Simulation summary

PBEsol gives rhombohedral Ge2SSe (R-3m) a bulk modulus of 69 GPa. PBEsol predicts that tetragonal Ru3WSi2 (P4/mmm) has a bulk modulus of 301 GPa. PBEsol gives tetragonal NiKF2Cl2 (P4/mmm) a bulk modulus of 55 GPa. PBEsol predicts that trigonal In2Zr4BN (P-3m1) has a bulk modulus of 121 GPa. PBEsol predicts that orthorhombic ZnRhCa (Imma) has a bulk modulus of 96 GPa. MACE-MPA-0 (machine-learned potential) predicts that cubic RhPtSi (F-43m) has a bulk modulus of 204 GPa. PBEsol gives monoclinic Mg2Sr4SbAs3 (Cm) a bulk modulus of 41 GPa. PBEsol gives LaNi2Si2 (I4/mmm) a bulk modulus of 132 GPa.